{"compound": "Al6NP5", "space_group": "C222, #21", "method": "DFT (PBE)", "electron band mass [mₑ]": 0.28}
{"compound": "ordered Hf0.5Zr0.5Se2", "system": "2D form, in-plane strain: +3%, biaxial", "method": "DFT (PBE)", "remark": "doubtful", "electron band mass [mₑ]": 0.36}
{"compound": "ordered WS1.75Se0.25", "space_group": "P3m1, #156", "method": "GFN1-xTB (tight binding)", "electron band mass [mₑ]": 0.60}
{"compound": "YIn4N5", "space_group": "I4/m, #87", "system": "(001) in-plane biaxial strain of +1.5%", "method": "mBJ", "electron band mass [mₑ]": 0.16}